{"compound": "ordered PbSe0.8Te0.2", "space_group": "Immm", "method": "DFT (PBEsol)", "remark": "without LO-TO splitting", "top zone-centre optical mode [1/cm]": 141}
{"compound": "Ga2SbS4", "space_group": "I4/m", "method": "DFT (PBEsol)", "remark": "without LO-TO splitting", "top zone-centre optical mode [1/cm]": 395}
{"compound": "LaPtAs", "space_group": "P-6m2", "method": "PET-OMat-S (machine-learned potential)", "remark": "without LO-TO splitting", "top zone-centre optical mode [1/cm]": 187}
{"compound": "ordered Ta2W0.5Mo0.5", "space_group": "P4/mmm", "method": "EAM (force field)", "remark": "without LO-TO splitting", "top zone-centre optical mode [1/cm]": 184}